1. cubic Zr6AgSn (Pm-3): WC density of states within about 0.2 eV of the Fermi level 0.648 states/eV per atom